DFT results

monoclinic Cu2SiS3 [Cc] / r²SCAN+rVV10 / elastic shear modulus: 39 GPa / modulus of elasticity in tension: 103 GPa
Co2RuGa(110) surface [No. 225] / DFT-r2SCAN / work function Φ: 4.76 eV
Ti3Mn2Rh [No. 123] / DFT-r2SCAN / cell volume per atom: 13.7 A^3/atom
ordered Mg0.5Hg0.5Se0.5S0.5 [No. 156], temperature: 900, bands: hse06, carriers: electrons, doping: 19 / r²SCAN's bands fitted to HSE06's (with spin-orbit coupling) / band gap used in the calculation (HSE06 with spin-orbit coupling): 1.48 eV
ScAsTe [No. 62] / DFT-HSE06 / computed direct gap Eg^dir: 0.60 eV
Nb3AuZn [I4mm] / DFT-r2SCAN / magnetization M: 0.00 μ_B/atom
ZnSnBiSb [No. 160] / r²SCAN+rVV10 / theoretical density: 6.58 g/cm3 / ΔE vs. competing phases: 84 meV per atom / energy of cohesion: 2.58 eV per atom / N(EF): 0.15 per eV per atom
Zr3Ir [I-42m], (110) surface / DFT-r2SCAN / E_surf: 1.72 J/m^2
benitoite-type BaSnSi3O9 / r²SCANh (remark: without LO-TO splitting) / maximum zone-center phonon frequency (no LO-TO splitting): 1140 cm⁻¹
Hf5Al2C3 [No. 166] / DFT-r2SCAN / intermediate principal plasma energy normalized to the largest: 1 / α_sol (flat surface): 49 % / luminous transmittance in daylight (10 nm film): 33 % / Q_LSP (−ε′/ε″) at 633 nm: 0.00 / power reflection coefficient at 633 nm: 50 % / absolute reflectance anisotropy between polarizations at 633 nm: 15 points
Tm5Hg2Te2 [No. 64] / r²SCAN+rVV10 (remark: 4f moments left out) / max. atomic moment: 0.07 μ_B / spontaneous magnetization: 0.04 T / absolute value of the spin polarization at EF: 52 % / lowest energy among non-FM spin configurations, referenced to FM: 5 meV per magnetic atom
Sr3Al2P4 [No. 15] / perturbation theory (r²SCAN) / ε∞ used in AMSET: 7.3
TlFeMo2O8 [No. 147] / r²SCAN+U, with HSE06's ε∞ / static εr: 12.3
ordered AgTe0.5S1.5 [No. 9] / r²SCAN+rVV10 / incompressibility: 31 GPa
ω-hafnium metal(11-21) surface / DFT-r2SCAN / work function Φ: 3.46 eV [expt.: Hf (P63/mmc): work function = 3.53 eV (thermal work function, thermionic)]
Hf6RuSb2 [P-62m], (10-10) surface / DFT-r2SCAN / work function Φ: 3.93 eV